First-principles data

Calculations on the (10-11) surface of GdZnTl (P63/mmc) (ending in half a plane of Gd over Zn) with DFT-r2SCAN yield a specific surface energy of 1.11 J/m2.

With DFT-r2SCAN, we obtain for a (11$\bar{2}$0)-oriented surface of 2H delafossite silver indium oxide (AgInO$_{2}$-terminated, with AgInO$_{2}$ beneath) a specific surface energy of 1.03 J/m2.

Calculations on a (100)-oriented surface of SrSb$_{2}$ (P2$_{1}$/m, #11) (Sr-terminated, with Sb beneath) with r²SCAN+rVV10 yield a specific surface energy of 0.66 J/m2.

Calculations on a (100)-oriented surface of Y$_{5}$Bi$_{4}$Se (I4/m, #87) (terminated by a half-occupied layer of YSe, with YBi beneath) with r²SCAN+rVV10 yield a specific surface energy of 0.88 J/m2.

With DFT-r2SCAN, we obtain for a (001)-oriented surface of Cr$_{7}$Al$_{45}$ (C2/m, #12) (terminated by a half-occupied layer of Al, with Al and Al beneath) a specific surface energy of 1.40 J/m2.

Calculations on a (100)-oriented surface of C15 GdFe$_{2}$ (Fd$\bar{3}$m, #227) (terminated by a half-occupied layer of Fe, with Gd beneath) with DFT-r2SCAN yield a specific surface energy of 1.48 J/m2.

With r²SCAN+U, we obtain for a (110)-oriented surface of TiVF$_{6}$ (Fm$\bar{3}$m, #225) (terminated by 2 F, with TiVF$_{2}$ beneath) a specific surface energy of 0.81 J/m2.

Calculations on a (011)-oriented surface of Y$_{6}$RuI$_{10}$ (P$\bar{1}$, #2) (I-terminated, with I, I, Y, Y and Y beneath) with r²SCAN+rVV10 yield a specific surface energy of 0.22 J/m2.

Calculations on the (001) surface of CrH16C8O2Br2 (P-1) (ending in half a plane of H over half a plane of H and C) with r²SCAN+rVV10 yield a specific surface energy of 0.13 J/m2.

With DFT-r2SCAN, we obtain for the (101) surface of UAs2 (P4/nmm) (ending in As over As and U) a specific surface energy of 1.08 J/m2.

Calculations on a (100)-oriented surface of Ti$_{5}$O$_{2}$ (C2/c, #15) (Ti-terminated, with O, Ti, Ti and Ti beneath) with DFT-r2SCAN yield a specific surface energy of 2.08 J/m2.

Calculations on a (110)-oriented surface of Zr(AsO$_{4}$)F (C2/m, #12) (F-terminated, with O beneath) with DFT-r2SCAN yield a specific surface energy of 0.59 J/m2.